{"formula": "AlCl2 + NiCl2 → AlCl3 + NiCl reaction with all species adsorbed on Al-terminated NiAl(100)", "xc": "rev-vdW-DF2", "remark": "this method missed its lab check; the saddle has no imaginary mode on a rigid slab; the saddle is only one stage's, and another may be higher; DFT didn't follow the whole path", "energy barrier measured from the isolated adsorbed reactants [eV]": 0.28}
{"formula": "Mo(110)-(2×1) with 0.5 ML of O in threefold hollow sites", "case": "O atom (bonded to C and Si, and to Mo of the surface; one of 2 alike) of intact adsorbed Si(OEt)4, adsorbed at a surface density of 0.89 × 10¹⁴ per cm²", "xc": "r2SCAN ΔSCF on r2SCAN+rVV10 geometries", "remark": "its lab check passed, but had no case like this; at best metastable, as a reacted form is lower", "O 1s core-level binding energy relative to E_F (calibrated against one experimental peak) [eV]": 532.77}
{"formula": "clean Rh(100) surface after uptake of 0.9 Br atoms/nm²", "case": "reaction 1/2 Br2(g) → Br(surface), A = 1.15 nm² per surface cell", "xc": "r2SCAN+rVV10", "remark": "this method missed its lab check; its electronic state is in doubt", "coverage-averaged reaction energy, 0 → this coverage [eV]": -2.81}
{"formula": "aqueous-phase [Hf(C6H4O2)2(H2O)3]", "case": "distorted pentagonal bipyramidal, singlet, ligand bound by 4 phenolic O; ligand, in any protonation state: catecholate", "xc": "ωB97M-V/SMD//B3LYP-D4 with no outer waters", "E(HOMO) [eV]": -7.624, "lowest unoccupied molecular orbital (LUMO) energy (state may be diffuse) [eV]": 0.594, "implicit-solvent free energy of solvation [kJ/mol]": -226.2, "electric dipole moment (μ) [D]": 17.25}
{"formula": "Si", "sg": "Fd-3m", "case": "Re on Si's site at the perfect 60° dislocation, Burgers vector 1/2⟨110⟩, line along ⟨110⟩, glide plane (111), core structure: glide set, with a 5/7 ring and its core atoms paired along the line, one defect per 15.4 Å of line", "xc": "DFT-r2SCAN", "remark": "not checked against measurements", "Fermi level above the bulk VBM at which the defect in the bulk changes between charge states 0 and -1 [eV]": 0.21}
{"formula": "rutile stannic oxide", "case": "In–F defect pair (In_Sn–F_O), charge +1, spin 1/2, about Cs symmetry, nucleus: In with 5 O at 2.06 to 2.29 Å and 1 F at 2.32 Å, part of the defect, 2.29 Å from the atom with the most spin", "xc": "DD-PBE0 on HSE06 geometries", "C_Q(¹¹⁵In) [MHz]": 264, "spin density integrated over the atom's Voronoi cell [electrons]": -0.005}
{"formula": "bixbyite indium(III) oxide", "case": "Ti–N defect pair (Ti_In–N_O), charge 0, C1 symmetry, local vibrational mode: the 3rd highest of 3, mostly of atoms other than the defect's N, in a phonon gap", "xc": "RPBE at r2SCAN's lattice", "remark": "its lab check passed, but had no case like this; the structure may be metastable in r2SCAN; may lie within the host's longitudinal optical band", "harmonic frequency ω [cm⁻¹]": 265}
{"formula": "bare GaN(10-10) surface with no adsorbates", "case": "band of the antisymmetric Si-C stretch of CH3 bonded to Si (mixed with the rock of CH3 bonded to Si; the higher in wavenumber of 2 such; 2 modes per cell) at the reacting site after the step SiMe3(NMe2) → SiMe3* + NMe2*, A_cell = 1.0 nm²", "xc": "r2SCAN+rVV10", "remark": "the product may have lower forms", "mean harmonic wavenumber weighted by IR intensity [cm⁻¹]": 686}
{"formula": "amorphous InGaZnO4", "case": "O atom (bonded to 2 Ga and 1 Zn; 3.09 Å from the defect) at an O vacancy with one H 2.2 Å away (charge -1; as H on metal; the missing O was bonded to 1 Ga and 2 Zn; the metals nearest to the vacant site are Zn at 1.6 Å, Ga at 1.7 Å, Zn at 1.7 Å, Zn at 2.7 Å and Zn at 3.3 Å)", "xc": "HSE06 on r2SCAN geometries", "remark": "such values missed their lab check; a learned potential made the glass; it may ionize in a larger cell; metals trap two of the electrons, and in HSE06 such forms are almost never as stable as charge +1", "¹⁷O NMR quadrupolar coupling parameter C_Q [MHz]": 4.57}
{"formula": "gaseous AlCl3(PMe3)", "case": "name: trichloro(trimethylphosphine)aluminium", "xc": "binary-encounter-Bethe (BEB) theory on G0W0 levels//ωB97X-D3(BJ)", "remark": "not checked against measurements", "electron-impact total ionization cross section (TICS) at 12 eV [Å²]": 0.634, "electron-impact total ionization cross section (TICS) at 15 eV [Å²]": 3.74, "electron-impact total ionization cross section (TICS) at 20 eV [Å²]": 10.0, "electron-impact total ionization cross section (TICS) at 30 eV [Å²]": 18.6, "electron-impact total ionization cross section (TICS) at 50 eV [Å²]": 25.1, "electron-impact total ionization cross section (TICS) at 70 eV [Å²]": 25.9}
{"formula": "the reaction Ti(N(CH3)2)4* + H* → Ti(N(CH3)2)3* + HN(CH3)2* on Si-terminated C54-TiSi2(111) precovered with 13.2 H per nm²", "case": "1.82 nm² cell", "xc": "harmonic transition-state theory on RPBE//rev-vdW-DF2", "remark": "the surface itself rearranges; the layer rearranges into a lower form than its reference; the layer has a lower arrangement that the search missed; the search may have missed a lower arrangement of the layer; may include a further rebuilding of the surface; may be too fast, as any rise to the separated fragments isn't counted", "log10 of the forward rate constant in s⁻¹ at 200 °C, per site at unit coverages": -8.1, "log10 of the forward rate constant in s⁻¹ at 300 °C, per site at unit coverages": -4.4, "log10 of the forward rate constant in s⁻¹ at 400 °C, per site at unit coverages": -1.8}
{"formula": "amorphous In-Ga-Zn oxide (In:Ga:Zn = 2:3:1)", "case": "Zn atom (bonded to 4 O at 1.92 to 2.01 Å), defect-free, quenched sample 6", "xc": "r2SCAN with semicore states", "remark": "such values missed their lab check; a learned potential made the glass", "C_Q(⁶⁷Zn) [MHz]": -17.9}